Calculated properties

Sr2CuIn3 (Cm) was studied in r²SCAN, where its width of the hyperbolic region equals 0.00 eV and its avg. Im ε_inter for λ from 800 to 2500 nm equals 29.

Within r²SCAN, Ta3Nb4Sn (P4/mmm, tetragonal) is found to have a formation energy from the elements of -0.04 eV/atom.